Computed values

(110)-oriented cubic Li2S surface, 4.0 Å film by PET-OMAD-S (machine-learned potential) → E_surf 0.54 J/m2
Au3NbSeS3 (space group R3m) by PW91 → m_e* 0.23 m0
(100)-oriented In2Ga3As5 surface (space group C2), 18.5 Å film by HSE06@PBE → VBM depth below vacuum 5.10 eV
PdNiBi2 (space group P-3m1) by DFT (PBEsol) → bulk modulus K 106 GPa